When CH₃C(C)CHC(CH₃)CO* → CH₃C(C)CHCCH₃* + CO* on Ru(0001) is calculated with r2SCAN+rVV10//rev-vdW-DF2 (remark: not checked against measurements), the reaction energy (each species adsorbed separately) is -0.23 eV.
When the etch step *MoF2 + *F → MoF3(g) (the Mo is an adatom, and takes F from the terrace) on Mo(110) with 0.9 F/nm² on the terrace (cell area 1.12 nm²) is calculated with RPBE//r2SCAN+rVV10 (remark: not checked against measurements; the open-shell product is less sure), the reaction energy (to the separated products) is 3.27 eV and the desorption energy of the gaseous product (from its lowest adsorbed form found) is 3.03 eV.